{"compound": "InGaZnO₄ (amorphous, low density, 5.53 g/cm³)", "system": "Ga atom (bonded to 4 O; 3.41 Å from the defect) at an O vacancy holding one H (charge -1; as H on metal; the missing O was bonded to 2 In, 1 Ga and 1 Zn; nearest metals Zn at 1.9 Å, Ga at 2.0 Å, In at 2.6 Å, In at 2.8 Å and Ga at 3.2 Å)", "method": "DFT-r2SCAN", "remark": "such values missed their lab check; a learned potential made the glass; metals trap two of the electrons, and in HSE06 such forms are almost never as stable as charge +1", "quadrupole coupling C_Q of ⁷¹Ga [MHz]": -7.4, "field-gradient asymmetry η": 0.66}
{"compound": "SiO2", "system": "recoiling O atom, α-quartz structure, bonded to 2 Si, 180-atom cell at 0 K, kicked along [0.1 0.09 -0.19 1], 54° from pointing at a bonded neighbour, on a line that passes 1.3 Å from the Si atom 1.0 Å ahead, one trajectory after a recoil of 15.7 eV", "method": "r2SCAN molecular dynamics", "distance of the struck atom from its site (at 27.39 fs) [Å]": 2.22, "distance of the struck atom from its site (at 41.02 fs) [Å]": 2.52, "distance of the struck atom from its site (at 62.54 fs) [Å]": 3.02, "distance of the struck atom from its site (at 92.5 fs) [Å]": 3.29, "distance of the struck atom from its site (at 141.25 fs) [Å]": 3.24, "distance of the struck atom from its site (at 208.75 fs) [Å]": 3.10}
{"compound": "cobalt disilicide (110) surface", "system": "unreconstructed fluorite lattice, miscut from (111), terraces capped by a whole Si-Co-Si triple layer, second most favourable edge in PBEsol with chemical potentials halfway between their limits, 3-coordinate Si as the most undercoordinated atom, 1 additional Si atom per repeat compared with the bulk and terraces", "method": "LDA on rescaled PBEsol geometries", "remark": "not checked against measurements", "surface energy (chemical potentials midway between the pure elements' limits) [J/m²]": 2.72}
{"compound": "substitutional N at the O site in a-InGaZnO with In:Ga:Zn = 1:1:4", "system": "O site with Ga–O = 1.83 Å, Zn–O = 1.98 Å and In–O = 2.05 Å before defect formation", "method": "DD-PBE0", "remark": "a learned potential made the glass; not checked against measurements, and a related check on crystals missed; a single hole may be bound too weakly; one site in one model", "transition level below conduction band (+1/0) [eV]": 1.00, "transition level below conduction band (0/-1) [eV]": 0.80, "transition level above valence band (+1/0) [eV]": 2.17, "transition level above valence band (0/-1) [eV]": 2.37}
{"compound": "formation of the SnCl(NH₂)₂⁻ product ion from gas-phase SnCl(NH₂)₃⁻ by NH₂ loss", "method": "ωB97M-V//ωB97X-D3(BJ)", "remark": "not checked against measurements", "dissociation energy at 0 K [eV]": 1.13}
{"compound": "scission of the Si–O bond in the borosilicate glass model cluster SiF₃-OB(OH)₂ by aqueous HF₂⁻", "system": "extra explicit waters: 3, etchant: 1 M, mechanism: associative", "method": "r2SCAN-D4/SMD//B3LYP-D4", "remark": "this method missed its lab check; the change with temperature is unreliable", "log10 of the Eyring rate per bond in s⁻¹ (80 °C, 1 mol/L of etchant)": 9.5}
{"compound": "free-standing (110) slab of tetragonal (P42/nmc) ZrO₂ with 4 cation layers", "system": "3.6 × 3.6 × 5.2 Å cell setting, bare surfaces, lateral lattice parameters relaxed under symmetry constraints, areas from the unrelaxed slab", "method": "r2SCAN+rVV10", "remark": "not checked against measurements; keeps its phase only while its symmetry is held; the k-mesh can miss a band edge", "electron affinity (from the bulk band edge, mean of both faces) [eV]": 3.69}
{"compound": "Ni-decorated Σ9 (221)[1-10] symmetric tilt grain boundary in fcc Cu", "system": "dopant on Cu site, 5.21 dopant atoms/nm²", "method": "DFT-r2SCAN", "remark": "the solute's site lies off the boundary plane", "shortest Ni-Cu distance [Å]": 2.45, "shortest Ni-Ni distance [Å]": 2.53, "Bader charge of the Ni solute [e]": -0.07, "expansion normal to the boundary, relative to the clean one [Å]": -0.04}